When Zr7P4O8 (P-1) is calculated with HSE06@PBE, the theoretical bandgap energy is 1.36 eV.
We ran DFT (PBEsol) on CaBaTi2O6 (P4mm) (remark: doubtful) and found that its c-axis lattice parameter is 7.917 Å.
We ran DFT (PBE) on trigonal MoWN₂ (P3̄m1) (remark: without LO-TO splitting) and found that its highest optical phonon frequency at Γ is 605 1/cm.
When tetragonal HfGeSi₂O₈ (I4̄m2) (-1% (001) biaxial strain) is calculated with DFT (PBEsol), the electron band mass is 0.37 m₀.
We ran SevenNet-l3i5+D3(BJ) (machine-learned potential) on ferroelectric TaLiO₃ (R3c) (under biaxial strain of +2.4% in the (0001) plane, other dimensions fixed) and found that its lowest Γ-point phonon frequency excluding acoustic modes (imaginary reported as negative) is 126.1 1/cm.
When orthorhombic Ru₂Cl₃Br₃ (Amm2) (+2.4% (001) biaxial strain) is calculated with r2SCAN+rVV10, the electronic density of states near the Fermi level (within about 0.2 eV) is 0.778 states/eV per atom.
We ran MACE-MPA-0 (machine-learned potential) on TiNbVN3 (C2/m) and found that its compression modulus is 256 GPa.
When tetragonal TiSrO₃ (P4mm) is calculated with TPSS, the theoretical direct band gap is 2.517 eV. Experiment gives TiSrO3 (cubic perovskite) a smallest direct gap of 3.75 eV (Γ-Γ).